Computed values

monoclinic Bi4Sb2Se9 (C2/m)
functional: HSE06+D3
E_mix (ref. Bi2Se3 and Sb2Se3, both P-3m1): -4.275 meV per atom

monoclinic BiSbSe3 (Cm)
functional: BLYP+D3
remark: doubtful: it includes the strain energy of another functional's geometry
E_mix (ref. Bi2Se3 and Sb2Se3, both P-3m1): -0.069 meV per atom